compound	system	functional	perpendicular kinetic energy E_⊥ of AlF at 7.04 fs [eV]	perpendicular kinetic energy E_⊥ of AlF at 14.48 fs [eV]	perpendicular kinetic energy E_⊥ of AlF at 23.37 fs [eV]	perpendicular kinetic energy E_⊥ of AlF at 37.62 fs [eV]	perpendicular kinetic energy E_⊥ of AlF at 50.63 fs [eV]	perpendicular kinetic energy E_⊥ of AlF at 66.79 fs [eV]
fluorinated α-Al2O3(0001), with 5.1 terminal F and 5.1 bridging F per nm²	recoil ejection of AlF from the surface, kick along the outward normal to the group AlF as a whole, which has 2 Al-O and 1 Al-F bonds to the surface and whose Al lies 1.61 Å below the highest atom, 1.37 nm² cell at 0 K, one trajectory after a recoil of 14.15 eV	r2SCAN molecular dynamics	12.29	8.79	5.36	3.04	2.47	2.08